formula; space group; system; theory; remark; result
InPb2Sb; I-42d; -; r2SCAN+rVV10; -; "density 7.04 g/cm³; energy above competing phases 227 meV/atom; cohesive energy 2.79 eV/atom; states at Fermi level 0.14 per eV per atom"
barium yttrium molybdenum fluoride (BaY₇Mo₈F₄₈); R3̄; -; r2SCAN+U; the magnetic order is undecided; "largest atomic moment 1.75 μB; magnetisation 0.12 T; size of the spin polarisation at Fermi level 100 %; lead of parallel spins over the best other order 0.0 meV per magnetic atom"
PbS (lead sulfide); Cmcm; Oᵢ defect; the study of a defect (r2SCAN+rVV10, against HSE06's band edges); -; "defect's formation energy in mid-gap, under the growth that favours it 1.38 eV; interstitial's formation energy in mid-gap, from its element -0.76 eV"
SrCuSn₂ intermetallic; Cmcm; -; DFT-r2SCAN; -; "density 6.33 g/cm³; energy above competing phases -6 meV/atom; cohesive energy 3.50 eV/atom; states at Fermi level 0.33 per eV per atom"
ScGeSe; P4/nmm; -; DFT-r2SCAN; -; "density 5.55 g/cm³; energy above competing phases 135 meV/atom; cohesive energy 4.65 eV/atom; states at Fermi level 0.32 per eV per atom"
MgNb₂O₆ (magnesium niobate); Pbcn; -; r2SCAN+rVV10; -; net moment 0.00 μB per atom
palladium arsenide (Pd₂As); Cmc2₁; -; DFT-r2SCAN; -; "shear modulus 32 GPa; Young's modulus 88 GPa"
lanthanum rhodium silicide (La₂Rh₃Si₅); Ibam; -; DFT-r2SCAN; -; energy of the cheapest swap of two unlike atoms 0.90 eV
lithium copper phosphide (Li₂CuP); P6₃/mmc; (0001) surface plane; r2SCAN+rVV10; -; surface energy 0.57 J/m²
sodium magnesium arsenide (NaMgAs); P4/nmm; -; DFT-r2SCAN; -; "density 2.98 g/cm³; energy above competing phases -97 meV/atom; cohesive energy 2.68 eV/atom"
Ba₈Sr₈Ti₁₅GeO₄₈; Imm2; -; r2SCANh; -; net moment 0.00 μB per atom
yttrium germanide (Y₁₁Ge₁₀); I4/mmm; -; DFT-r2SCAN; -; energy of formation -0.96 eV per atom
praseodymium iridium boride (PrIr₃B₂); P6/mmm; -; r2SCAN+rVV10; -; "elongation of the equilibrium shape 1; flatness of the equilibrium shape 1.32; share of the equilibrium shape on its main form of face 31 %; mean surface energy of the equilibrium shape 2.19 J/m²; formation energy of a 5 nm particle -0.445 eV per atom; sphericity of the equilibrium shape 0.94"
Sc₅Si₂Te₂; Cmce; -; DFT-r2SCAN; -; net moment 0.22 μB per atom
lanthanum yttrium copper oxide (La₃YCu₂₈O₄₈); Fm3̄; -; r2SCAN+U; the magnetic order is undecided; net moment 0.00 μB per atom
Cs₂NaAsBr₆; Fm3̄m; Hᵢ defect; the study of a defect (r2SCAN+rVV10, against HSE06's band edges); -; defect's formation energy in mid-gap, under the growth that favours it 1.62 eV